- SrCa5O6 in C2/m, (010) surface, 15.4 Å film: r2SCAN+D3(BJ)-ATM ionization energy 3.84 eV
- AgPbSeF in P4/nmm, neutral selenium monovacancy, 32-atom cell: DFT (PBEsol) calculated widest gap near the Fermi level 0.628 eV, calculated gap between filled and empty levels 0.628 eV
- Au2Cu(0 1 0) surface in Pnma, 8.0 Å film: r2SCAN meta-GGA (remark: doubtful) density of states within about 0.2 eV of the Fermi level 0.335 states/eV per atom
- MgTiNi4 in F-43m, substitutional copper impurity at the nickel site, 1 in 16: r2SCAN+rVV10 density of states within about 0.4 eV of the Fermi level 0.785 states/eV per atom
- gadolinium nickelate(1 0 0) surface in Pnma, 5.5 Å film: r2SCAN meta-GGA net magnetic moment 1.60 μB/atom
- Sc2GeSe in R-3m: r2SCAN meta-GGA density of states within about 0.4 eV of the Fermi level 0.201 states/eV per atom
- TiV4Cr in C2/m: DFT (PBEsol) elastic Debye temperature 298.9 K
- ordered TaW0.5Mo2.5N4 in P3m1, substitutional bismuth impurity at the molybdenum site (site 2 of 5), 20% Bi: r2SCAN-L density of states within about 0.4 eV of the Fermi level 0.427 states/eV per atom